Computed values

With v2-sregTM, we obtain for a neutral v_Hf center in Bi2NiZr3Hf3 [P31m] (27 atoms/cell) a DOS near E_F (about ±0.4 eV) of 0.808 states/eV per atom. With r2SCAN+SOC, we obtain for a Cd_Ag center (site 3 of 3) in SnZn6Ag6 [C2/m] (sublattice concentration 1/12) (remark: doubtful: the cells may differ in a second way, such as a distortion that only some of them made, so their differences needn't come from the stated change) a DOS near E_F (about ±0.4 eV) of 0.235 states/eV per atom. Calculations on a C_N center in Ni2PdFeN [P4/mmm] (sublattice concentration 1/6) with r²SCAN yield a DOS near E_F (about ±0.4 eV) of 0.722 states/eV per atom, a spin polarization near E_F of -51.53 %, a total magnetization of the cell of 25.26 Bohr magnetons and a largest single-site spin moment (m_max) of 3.058 Bohr magnetons. Calculations on Mo3Ti5 [Pmm2] with LDA yield a DOS near E_F (about ±0.4 eV) of 1.468 states/eV per atom. With HSE06, we obtain for a neutral Va_W center in WVTiSi6 [P2] (36 atoms/cell) a DOS near E_F (about ±0.4 eV) of 0.254 states/eV per atom. Calculations on vanadium [Pm-3n] with LDA yield a DOS near E_F (about ±0.4 eV) of 1.456 states/eV per atom. Calculations on AlFe2Cr [F-43m] with r²SCAN yield a DOS near E_F (about ±0.4 eV) of 0.884 states/eV per atom, a spin polarization near E_F of 24.28 % and a largest single-site spin moment (m_max) of 2.759 Bohr magnetons. Calculations on a neutral v_Ge center (site 11 of 14) in SnGe14C [P3m1] (48 atoms/cell) with GGA-PBEsol yield a DOS near E_F (about ±0.4 eV) of 0.188 states/eV per atom. Calculations on a P_S center (site 2 of 3) in W3NbS3Se5 [Pm] (sublattice concentration 1/6) with GFN1-xTB (tight binding) yield a DOS near E_F (about ±0.4 eV) of 0.565 states/eV per atom. With MS0, we obtain for IrSc3Y3Te2 [P31m] a DOS near E_F (about ±0.4 eV) of 0.914 states/eV per atom. Calculations on a neutral v_In center in MnCuIn2S4 [I-42m] (32 atoms/cell) with r2SCAN+rVV10 yield a DOS near E_F (about ±0.4 eV) of 0.177 states/eV per atom, a spin polarization near E_F of -36.36 %, a total magnetization of the cell of 19.59 Bohr magnetons and a largest single-site spin moment (m_max) of 4.291 Bohr magnetons. Calculations on a Ni_Al center in AlTi3C [R-3m] (sublattice concentration 1/7) with HSE06 yield a DOS near E_F (about ±0.4 eV) of 0.444 states/eV per atom. With GGA-PBEsol, we obtain for VTi4Ge3 [I4/mcm] a DOS near E_F (about ±0.4 eV) of 0.873 states/eV per atom. Calculations on a neutral Ru_Pt center in PtRuHfSi2 [I-4m2] (45 atoms/cell) with r²SCAN yield a DOS near E_F (about ±0.4 eV) of 0.355 states/eV per atom. Calculations on a neutral Co_Cu center in CoCuAs [P4/nmm] (24 atoms/cell) with LDA yield a DOS near E_F (about ±0.4 eV) of 0.668 states/eV per atom, a total magnetization of the cell of 0.001 Bohr magnetons and a largest single-site spin moment (m_max) of 0.000 Bohr magnetons. With HSE06, we obtain for an Ag_Ti center in Al2Co4NbTi [P-4m2] (sublattice concentration 1/4) a DOS near E_F (about ±0.4 eV) of 0.528 states/eV per atom. Calculations on Al6PtCo5 [Cmmm] with EV93 yield a DOS near E_F (about ±0.4 eV) of 0.433 states/eV per atom, a spin polarization near E_F of 40.04 % and a largest single-site spin moment (m_max) of 0.468 Bohr magnetons. With LDA, we obtain for silver arsenate [P-43n] a DOS near E_F (about ±0.4 eV) of 0.316 states/eV per atom. With HSE06, we obtain for a neutral O_i center in CuFr2F6 [Fm-3m] (36 atoms/cell) (remark: doubtful: the cells may differ in a second way, such as a distortion that only some of them made, so their differences needn't come from the stated change) a DOS near E_F (about ±0.4 eV) of 0.282 states/eV per atom. Calculations on a W_V center in vanadium dioxide(R) (25% W doping) with AM05 yield a DOS near E_F (about ±0.4 eV) of 0.493 states/eV per atom, a spin polarization near E_F of 73.67 %, a total magnetization of the cell of 4.872 Bohr magnetons and a largest single-site spin moment (m_max) of 1.537 Bohr magnetons. With r²SCAN, we obtain for a neutral Sb_i center in ZrHfSbAs [P-3m1] (32 atoms/cell) a DOS near E_F (about ±0.4 eV) of 0.381 states/eV per atom. Calculations on a Zr_Nb center in a sheet of NbTe3 (sublattice concentration 1/8) with GGA-PBEsol yield a DOS near E_F (about ±0.4 eV) of 0.457 states/eV per atom. Calculations on La4As2TeS [Imma] with LDA yield a DOS near E_F (about ±0.4 eV) of 0.350 states/eV per atom. With r2SCAN+SOC, we obtain for a neutral Ta vacancy (next to 1 Pd and 13 Ta) in Ta2Pd [P4/nmm] (24-atom cell) a DOS near E_F (about ±0.4 eV) of 0.767 states/eV per atom. Calculations on a Sc_Ta center in Mo2TaTi [P4/mmm] (sublattice concentration 1/8) with GGA-PBEsol yield a DOS near E_F (about ±0.4 eV) of 1.232 states/eV per atom. Calculations on GaZnNi [Pmmm] with GGA-PBEsol yield a DOS near E_F (about ±0.4 eV) of 0.380 states/eV per atom. With r2SCAN+SOC, we obtain for an I_Te center (site 2 of 3) in Sc3SiTe2 [C2/m] (sublattice concentration 1/12) a DOS near E_F (about ±0.4 eV) of 0.430 states/eV per atom. Calculations on a Cd_Al center in Al2Zn9Y3 [C2/m] (sublattice concentration 1/4) with HSE06 yield a DOS near E_F (about ±0.4 eV) of 0.370 states/eV per atom. Calculations on Rh6ScAs4 [P-6m2] with r²SCAN yield a DOS near E_F (about ±0.4 eV) of 0.512 states/eV per atom. With GGA-PBEsol, we obtain for a Cu_Au center in AuYLaSi3 [Fmmm] (sublattice concentration 1/4) a DOS near E_F (about ±0.4 eV) of 0.350 states/eV per atom. With OFR2, we obtain for Ni2PtPd3Fe3 [Cm] a DOS near E_F (about ±0.4 eV) of 0.817 states/eV per atom, a spin polarization near E_F of -59.87 % and a largest single-site spin moment (m_max) of 3.171 Bohr magnetons. Calculations on Cu3Au [I4/mmm] with GGA-PBEsol yield a DOS near E_F (about ±0.4 eV) of 0.297 states/eV per atom.